At the PBEsol on r2SCAN+rVV10 geometries level, a Pca2_1 Hf0.5Zr0.5O2 (011) slab in vacuum (8 cation layers) (polar axis c, Hf and Zr in alternate planes, 1×2 cell, with 1 × (F⁻ added on the positive face and O replaced by F on the negative face) per 75 Å² cell) (remark: not checked against measurements; includes the effect of the field from its faces' net charge) shows a slab excess energy over the bulk crystal and isolated HF and H2O at 0 K, divided by the combined area of both faces of 1.199 J/m² and an energy measured from bulk monoclinic (P21/c) and reservoirs of free HF and H2O at 0 K of 405.8 meV per cation.